Calculated properties

## CsSiI3 (R3m)
r²SCAN+rVV10 results
formation enthalpy: -0.81 eV per atom

## BiSnLa (Cmcm)
r²SCAN results
formation enthalpy: -0.84 eV per atom

## AlCr3RhO12 (R-3)
r²SCAN+U results
formation enthalpy: -1.79 eV per atom

## antiperovskite InLa3O (Pm-3m)
r²SCAN results
formation enthalpy: -1.58 eV per atom